HfGeO4 in I41/a, (001) surface, 7.9 Å film
functional: DFT (r2SCAN)
ionization energy: 7.91 eV

SiC in R-3m, (11-20) surface, 13.9 Å film
functional: hybrid DFT (HSE06)
remark: doubtful: the step to a band edge, which was taken from another method's bands, may not hold here
ionization energy: 5.12 eV
measured: SiC (cubic, F-43m): ionisation energy 7 eV (photoemission threshold)

tetragonal silver gallium sulfide, (110) slab, slab thickness = 4.1 Å
functional: DFT (LDA)
ionization energy: 6.52 eV

AgInTe2 (silver indium telluride) in I-42d, (110) slab, slab thickness = 4.5 Å
functional: HSE06@PBE
ionization energy: 5.80 eV

In3TeSeS in Cm, sheet, 1 layer
functional: DFT (LDA)
remark: doubtful
ionization energy: 5.95 eV

GeSb2Se2Te2 in R-3m, (0001) slab, slab thickness = 13.0 Å
functional: DFT (PBEsol)
ionization energy: 4.25 eV

Bi3SbTe6 in Pm, free-standing 2D crystal, 2 monolayers
functional: PBE+D3(BJ)
remark: doubtful
ionization energy: 4.87 eV

Li2CaGeO4 (lithium calcium germanate) in I-42m, (100) slab, slab thickness = 5.1 Å
functional: DFT (PBE)
ionization energy: 6.87 eV

GaAl4As5 in I-4, (100) slab, slab thickness = 4.5 Å
functional: DFT (PBEsol)
ionization energy: 4.66 eV

AlVC2 in P63mc, (10-10) slab, slab thickness = 8.6 Å
functional: DFT (PBEsol)
ionization energy: 5.21 eV

Pb2STe in R-3m, (11-20) surface, 8.9 Å film
functional: DFT (r2SCAN)
ionization energy: 4.83 eV

wurtzite aluminum phosphide, (11-20) slab, slab thickness = 9.6 Å
functional: DFT (PBEsol)
ionization energy: 5.81 eV

InGaS2 in P63mc, free-standing 2D crystal, 4 monolayers
functional: r²SCAN+D4
remark: doubtful
ionization energy: 6.61 eV

Sc2Se3 (scandium(III) selenide) in Pnma, (010) slab, slab thickness = 5.7 Å
functional: hybrid DFT (HSE06)
ionization energy: 6.43 eV

HfZrO4 in Pc, (010) surface, 5.0 Å film
functional: DFT (PBEsol)
ionization energy: 7.26 eV

Rh2O3(II)-type indium oxide, (010) slab, slab thickness = 5.5 Å
functional: DFT (PBEsol)
ionization energy: 6.35 eV
measured: In2O3 (Ia-3): ionisation energy 8.15 eV